Crystal & Case & Method & Remark & Result \\
\hline
clean Co(0001) surface & N atom (bonded to 3 C, and to Co of the surface) of intact adsorbed NEt3, coverage 1.19 per nm² & r2SCAN+rVV10 & - & interatomic distance between bonded N and C atoms 1.49 Å; adsorbate–substrate bond distance d(N–Co) 2.28 Å; vertical offset Δz from the highest non-H atom of the pre-adsorption surface 2.6 Å \\
pristine InAs(110) & N atom (in C6H14N; bonded to 2 C, and to In of the surface) of the adsorbed product of the step SiH3(NiPr2) → SiH3* + NiPr2*, coverage 0.64 per nm² & r2SCAN+rVV10 & the product may have lower forms & interatomic distance between bonded N and C atoms 1.46 Å; adsorbate–substrate bond distance d(N–In) 2.07 Å; vertical offset Δz from the highest non-H atom of the pre-adsorption surface 1.8 Å \\